Computed values

formula; system; method; remark; result
nitrogen substituting for oxygen in amorphous indium gallium zinc oxide (In:Ga:Zn = 2:2:1); averaged over 4 sites where the replaced O was coordinated by 1 In and 2 Ga; HSE06; "a learned potential made the glass; not checked against measurements, and a related check on crystals missed; the RPA puts such levels lower in energy"; E_CBM - E(1+/1-) 0.93 eV
oxygen interstitial (O_i) in amorphous In-Ga oxide with In:Ga = 1:1; site that forms a peroxide in charge state 0, with one O bonded to Ga at 1.92 Å and In at 2.27 Å and the other to Ga at 1.91 and 2.05 Å; HSE06; "a learned potential made the glass; not checked against measurements, and a related check on crystals missed; the RPA puts such levels lower in energy; one site in one model"; E_CBM - E(0/2-) 0.65 eV